Computed values

[optB88-vdW//rev-vdW-DF2] CH₃NHCHCH₂* → CH₃NHCCH₂* + H* on Rh(111) (remark: the same calculation in rev-vdW-DF2 missed its lab check): activation energy from the adsorbed reactant = 0.69 eV, energy of the activated complex relative to the reactant in the gas phase = -1.26 eV
[RPBE//rev-vdW-DF2] the reaction SiH2N(C(CH3)(NCH(CH3)2))(CH(CH3)2)* → iPr-amd* + SiH2* on Ni/Si-terminated NiSi(010) (axes b < a < c), iPr-amd: N,N'-diisopropylacetamidinate: activation energy from the adsorbed reactant = 1.03 eV
[RPBE//rev-vdW-DF2] the reaction cyclo[CCHCHCHCH]* → cyclo[CCCHCHCH]* + H* on Ni-terminated δ-Ni2Si(100) (axes b < a < c): activation energy from the adsorbed reactant = 0.81 eV
[r2SCAN+rVV10//rev-vdW-DF2] dissociation of adsorbed SiIOH into adsorbed OH and adsorbed SiI on the Ru/Si-terminated (110) surface of CsCl-type RuSi (remark: the same calculation in rev-vdW-DF2 missed its lab check; the saddle has no imaginary mode on a rigid slab): activation energy from the adsorbed reactant = 0.97 eV
[r2SCAN+rVV10//rev-vdW-DF2] the reaction CH3NH* → CH3* + NH* on Si/Ti-terminated C54-TiSi2(131) (axes a < b < c) (remark: the same calculation in rev-vdW-DF2 missed its lab check): activation energy from the adsorbed reactant = 1.26 eV
[RPBE//rev-vdW-DF2] the reaction OH* → H* + O* on Sc/Si-terminated ScSi(010) (axes c < a < b) (remark: the program warned about an electronic state): activation energy from the adsorbed reactant = 1.29 eV
[r2SCAN+rVV10//rev-vdW-DF2] the reaction Ir(CO)* → Ir* + CO* on Si-terminated IrSi(011) (axes b < a < c) (remark: the same calculation in rev-vdW-DF2 missed its lab check): activation energy from the adsorbed reactant = 1.62 eV
[rev-vdW-DF2] surface reaction Al(CH₃)₂Cl(ads) → Al(CH₃)₂(ads) + Cl(ads) on NiAl(110) (Al/Ni termination, Al precoverage 12.8 nm⁻²), A = 0.94 nm² (remark: this method missed its lab check on clean surfaces' barriers; further bonds break past the saddle): activation energy from the adsorbed reactant = 0.34 eV, energy of the activated complex relative to the reactant in the gas phase = -0.86 eV, ETS(covered) − ETS(clean), both relative to the gas phase = 0.10 eV